(101)-oriented α-cristobalite SiO₂ with a single-silanol surface concentration of 4.9 × 10¹⁴ cm⁻², C atom (in C12H15HfS; bonded to 3 H and C; one of 2 alike) of the adsorbed product of the step O-Hf(MeCp)2(OMe)* + H2S → O-Hf(MeCp)2(SH)* + MeOH (earlier: Hf(MeCp)2Me(OMe) binds at O-H and loses Me as CH4), adsorbed at a surface density of 0.61 × 10¹⁴ per cm²
functional: HSE06 ΔSCF on r²SCAN+rVV10 geometries
remark: its lab check passed, but had no case like this; the product may have lower forms
C 1s core-level binding energy (CLBE, from the surface's pre-adsorption vacuum level, aligned to one measured peak): 290.34 eV